ZnSe, slab model of the (10$\bar{1}$0) surface, about 14 Å thick by DFT-PBEsol → unit-cell parameter a 3.974 Å, length of lattice vector b 6.530 Å, mean nearest-neighbour distance 2.402 Å, thickness between the outermost atoms 11.89 Å
orthorhombic Ga$_2$Al$_2$P$_3$As (Amm2, No. 38), cadmium replacing aluminum (Cd$_\text{Al}$) (next to 4 P), 12.5% Cd by DFT-PBE → unit-cell parameter a 3.926 Å, length of lattice vector b 7.918 Å, c-axis length 11.22 Å, doped-site bond distance d$_{avg}$, averaged over the 4 nearest neighbours 2.559 Å, volume change per atom 1.319 %
KNaI2 (R-3m), Cl substituting for I, 1 in 14 by HSE06@PBE → calculated widest band gap in the vicinity of the Fermi level 4.737 eV, calculated energy separation between the highest filled and lowest empty states 4.737 eV
ordered GeS$_{1.25}$Se$_{0.75}$, 2D sheet by DFT-HSE06 (remark: doubtful: the step to a band edge, which was taken from another method's bands, may not hold here) → ionization energy 6.03 eV
orthorhombic ordered GeSe$_{0.75}$Te$_{0.25}$ (Cmc2$_1$, No. 36), 2D sheet, 1 layer by rev-vdW-DF2 → cleavage energy E$_{cl}$ 0.44 J m⁻²
tetragonal Ti$_3$HfCN$_3$ (P4/mmm, No. 123), neutral hafnium-on-titanium antisite (Hf$_\text{Ti}$) (next to 6 N), 32-atom cell by DFT-PBE → density of electronic states g(E) within roughly 0.4 eV on either side of the Fermi level 0.378 states/eV per atom
hexagonal Zr$_2$Mo$_2$C$_3$Si (P6$_3$mc, No. 186), aluminum replacing silicon (Al$_\text{Si}$), 25% Al by optB88-vdW → density of electronic states g(E) within roughly 0.4 eV on either side of the Fermi level 0.373 states/eV per atom
IrAsI (P3m1), sheet, 3 layers by PBE+D3(BJ) → mean nearest-neighbour distance 2.561 Å, average layer spacing d$_{avg}$ 5.391 Å
hexagonal CoZn (P$\bar{6}$m2, No. 187) by DFT-PBEsol → unit-cell parameter a 2.558 Å, c-axis length 4.101 Å, density 8.884 g cm⁻³, mean nearest-neighbour distance 2.527 Å, smallest interatomic separation 2.527 Å
trigonal InAlSbAs (P3m1, No. 156), neutral indium-site vacancy (V$_\text{In}$) (next to 4 Sb), 36-atom cell by DFT-r2SCAN → average nearest-neighbor outward relaxation at the defect site -0.535 Å, displacement d$_{max}$ of the most displaced host atom 0.629 Å
orthorhombic Hg$_2$ZnTe$_3$ (Imm2, No. 44), (010) face, 6.9 Å film by DFT-r2SCAN → electron affinity χ 3.91 eV
monoclinic ordered Sc$_{0.8}$Al$_{0.2}$N (C2/m, No. 12), (100) face, 13.5 Å film by DFT-PBEsol → electron work function 3.26 eV
rhombohedral InGaSeTe (R3m, No. 160), 2D sheet, 3 layers by r²SCAN+D3(BJ) → cleavage energy E$_{cl}$ 0.28 J m⁻²
A15 Nb$_3$Au by DFT-PBE → unit-cell parameter a 5.231 Å [experimental value: a = 5.21 Å (A15)]
monoclinic Nb$_2$WMo$_2$ (C2/m, No. 12) by DFT-PBEsol → calculated bandgap 0.00 eV
α-Ti (P63/mmc), neutral C interstitial, 36-atom cell, from the pure elements by DFT-r2SCAN (remark: doubtful: it includes the strain energy of another functional's geometry) → defect formation enthalpy ΔH$_f$ -2.00 eV
beta-Y2Si2O7 (C2/m), (110) surface, 10.7 Å film by DFT-PBEsol → ionization energy 6.35 eV
Rb2WO4 (P-1), neutral O vacancy (site 2 of 3), 28-atom cell by HSE06@PBE → calculated widest band gap in the vicinity of the Fermi level 3.389 eV, calculated energy separation between the highest filled and lowest empty states 3.389 eV
monoclinic Li$_{10}$PNCl$_4$ (Pm, No. 6) by MACE-MPA-0 (machine-learned potential) → shear modulus (VRH average) 18.02 GPa, Young's modulus E in the Hill approximation 44.76 GPa, maximum phonon frequency at Γ (simulation cell) 515.1 cm⁻¹, mixing enthalpy with respect to P2/m Li$_5$NCl$_2$ and P2/m Li$_5$PCl$_2$ 7.454 meV/atom, ν$_H$ 0.242, aggregate compressional wave velocity V$_P$ 5.692 km/s
ScGeSbTe4 (R3m), sheet, 1 layer by rev-vdW-DF2 → mean nearest-neighbour distance 2.929 Å, thickness between the outermost atoms 10.65 Å, unit-cell parameter a 4.184 Å
Sb2Se3, sheet by DFT-PBEsol → ionization energy 5.64 eV
SnSi5C4Ge2 (P3m1) by PET-OMAD-S (machine-learned potential) → ΔH$_f$ 0.28 eV per atom
orthorhombic ScNbB$_2$ (Pmn2$_1$, No. 31), (100) face, 4.7 Å film by DFT-PBE → mean nearest-neighbour distance 2.052 Å, distance between the top and bottom atomic planes of the slab 3.478 Å, smallest interatomic separation 1.733 Å
rhombohedral CoNiSi$_4$ (R$\bar{3}$m, No. 166), neutral cobalt-on-silicon antisite (Co$_\text{Si}$) (10-fold site), 24-atom cell, from the pure elements by SevenNet-l3i5 (machine-learned potential) → defect formation enthalpy ΔH$_f$ 0.45 eV